Crystal & Space group & Case & experiment & Method & Remark & Result \\
\hline
Bi3Te2Se2 & C2/m & - & - & r2SCAN+D4 & - & N(E) within ~0.2 eV of EF 0.359 states/eV per atom \\
Ti2Ag5 & I4/mmm & (110) surface, 4.1 Å film & - & WC & - & N(E) within ~0.2 eV of EF 0.837 states/eV per atom \\
Co4AgAl5 & P4/mmm & - & - & HISS & - & N(E) within ~0.2 eV of EF 0.252 states/eV per atom \\
(100) SrZn₂InGa surface & I4mm, tetragonal & t_film = 6.6 Å & - & DFT (r2SCAN) & doubtful & N(E) within ~0.2 eV of EF 0.444 states/eV per atom \\
TiTaWAl & P4mm & - & - & hybrid DFT (HSE06) & - & N(E) within ~0.2 eV of EF 0.395 states/eV per atom; mean magnitude of the group velocity on the Fermi surface 3.531 10⁵ m/s \\
Mg3Y3CuZn2 & P-62m & (10-10) surface, 19.2 Å film & - & r2SCAN+SOC & - & N(E) within ~0.2 eV of EF 0.903 states/eV per atom \\
(010) NbCo₂B₂ surface & Cmc2₁, orthorhombic & t_film = 9.5 Å & - & DFT (r2SCAN) & - & N(E) within ~0.2 eV of EF 0.669 states/eV per atom \\
Ti2Cu3Si & P63/mmc & (10-10) surface, 8.4 Å film & - & DFT (PBEsol) & - & N(E) within ~0.2 eV of EF 0.712 states/eV per atom; spin polarisation in the vicinity of the Fermi level 12.93 %; maximum spin magnetic moment on a single atom 0.972 μ_B \\
(101̄0) V₂Fe surface & P3̄m1, trigonal & t_film = 14.0 Å & - & BEEF-vdW & - & N(E) within ~0.2 eV of EF 0.928 states/eV per atom \\
iron & P6/mmm, hexagonal & - & Fe (γ (fcc)): ordered moment = 0.7 μB (for Fe, precipitates in fcc copper, 1.5-4.6 K, neutron diffraction) & DFT-LDA & - & N(E) within ~0.2 eV of EF 1.488 states/eV per atom; mean magnitude of the group velocity on the Fermi surface 2.451 10⁵ m/s; spin polarisation in the vicinity of the Fermi level 18.25 %; maximum spin magnetic moment on a single atom 0.723 μ_B \\
CaLa₂Ir & - & film, in (112̄0) orientation,, thickness ≈ 8 Å, indices referred to the ordered cell & - & DFT (PBEsol) & - & N(E) within ~0.2 eV of EF 1.153 states/eV per atom \\
(110) LiCu₂Si surface & Fm3̄m, cubic & t_film = 4.0 Å & - & HSE12s & doubtful & N(E) within ~0.2 eV of EF 0.226 states/eV per atom \\
(100) ScRuNiSi₂ surface & I4̄m2, tetragonal & t_film = 11.5 Å & - & DFT-LDA & - & N(E) within ~0.2 eV of EF 0.544 states/eV per atom \\
(110) Ti₃WIr₂ surface & P4/mmm, tetragonal & t_film = 8.8 Å & - & r2SCAN+rVV10 & - & N(E) within ~0.2 eV of EF 0.821 states/eV per atom \\
(112̄0) Sr₂CuSi surface & R3m, rhombohedral & t_film = 6.2 Å & - & r2SCAN+SOC & - & N(E) within ~0.2 eV of EF 0.488 states/eV per atom \\
(010) NbRh surface & P2₁/m, monoclinic & t_film = 13.6 Å & - & DFT (r2SCAN) & - & N(E) within ~0.2 eV of EF 0.894 states/eV per atom \\
Rh2Ge & Pnma & (100) surface, 10.8 Å film & - & DFT (r2SCAN) & - & N(E) within ~0.2 eV of EF 0.811 states/eV per atom \\
D03 Ta3W & Fm-3m & - & - & optB88-vdW & - & N(E) within ~0.2 eV of EF 1.054 states/eV per atom; mean magnitude of the group velocity on the Fermi surface 6.165 10⁵ m/s \\
(010) Ca₂PtAu surface & Amm2, orthorhombic & t_film = 7.8 Å & - & DFT (r2SCAN) & - & N(E) within ~0.2 eV of EF 0.360 states/eV per atom \\
CaLaCuGa & - & film, in (110) orientation,, thickness ≈ 10 Å & - & HISS & - & N(E) within ~0.2 eV of EF 0.324 states/eV per atom \\
(101) La₃Ta₂N₆ surface & I4/mmm, tetragonal & t_film = 4.0 Å & - & optB88-vdW & - & N(E) within ~0.2 eV of EF 0.458 states/eV per atom \\
(110) Y₂CuGa surface & Fm3̄m, cubic & t_film = 12.3 Å & - & LDA (VWN) & doubtful & N(E) within ~0.2 eV of EF 0.743 states/eV per atom \\
(110) Sc₄ZrPd₅ surface & P4/mmm, tetragonal & t_film = 9.1 Å & - & DFT (PBEsol) & - & N(E) within ~0.2 eV of EF 0.726 states/eV per atom \\
Au₃In₅Sn & - & film, in (010) orientation,, around 14 Å thick, {110} surface in the parent cubic setting, substitutional Sb on the outermost In sites & - & hybrid DFT (HSE06) & doubtful & N(E) within ~0.2 eV of EF 0.291 states/eV per atom \\
(0001) La₂Pd₆B surface & P3̄m1, trigonal & t_film = 5.3 Å & - & HSE12s & - & N(E) within ~0.2 eV of EF 0.316 states/eV per atom \\
(110) MnCu₂Ga surface & Fm3̄m, cubic & t_film = 4.1 Å & - & PBEsol+SOC & - & N(E) within ~0.2 eV of EF 0.553 states/eV per atom; maximum spin magnetic moment on a single atom 3.852 μ_B; largest single-atom μ_orb (magnitude) 0.013 μ_B \\
(100) LaRhAsO surface & P4/nmm, tetragonal & t_film = 4.1 Å & - & hybrid DFT (HSE06) & - & N(E) within ~0.2 eV of EF 0.697 states/eV per atom \\
(110) NbMo₂ surface & I4/mmm, tetragonal & t_film = 9.0 Å & - & DFT (r2SCAN) & doubtful & N(E) within ~0.2 eV of EF 0.778 states/eV per atom \\
(010) GeSiC surface & Cm, monoclinic & t_film = 8.3 Å & - & optB88-vdW & doubtful: the cell may not be fully relaxed & N(E) within ~0.2 eV of EF 0.330 states/eV per atom \\
(001) CrCo₄ surface & I4/m, tetragonal & t_film = 3.4 Å & - & hybrid DFT (HSE06) & doubtful: the cells may be in different spin or electronic states, so their differences needn't come from the stated change & N(E) within ~0.2 eV of EF 0.260 states/eV per atom; spin polarisation in the vicinity of the Fermi level -1.57 %; maximum spin magnetic moment on a single atom 3.933 μ_B \\
Ir3Rh5 & P4/mmm & (110) surface, 3.8 Å film & - & hybrid DFT (HSE06) & - & N(E) within ~0.2 eV of EF 1.145 states/eV per atom \\
HfFePtAl & F4̄3m, cubic & - & - & DFT-LDA & - & N(E) within ~0.2 eV of EF 0.422 states/eV per atom; mean magnitude of the group velocity on the Fermi surface 3.880 10⁵ m/s; spin polarisation in the vicinity of the Fermi level 64.70 %; maximum spin magnetic moment on a single atom 0.951 μ_B \\